SiH3SiHSiH3 on EtCp-covered Co/Si-terminated CoSi(100) (1.9 EtCp per nm²), A = 1.56 nm² by optB88-vdW//rev-vdW-DF2 (remark: the same calculation in rev-vdW-DF2 missed its lab check on clean surfaces; the clean surface's cell may differ in width) => shift in adsorption energy vs. the clean surface (positive if weaker) 0.52 eV